Within PBEsol+DMFT, ordered Ta0.5Nb0.5Al3 [P4/mmm, No. 123] (superlattice with a 1 + 1 repeat) (remark: doubtful: the result may have an error that comes from the set-up or the analysis) is found to have a quasiparticle mass renormalization of 1.041.